First-principles data

Y3O (R-3c)
functional: r2SCAN
theoretical density: 5.03 g/cm^3
formation energy with respect to competing phases: 99 meV/atom
cohesion energy: 5.32 eV/atom
total density of states (TDOS) at EF: 0.81 per eV per atom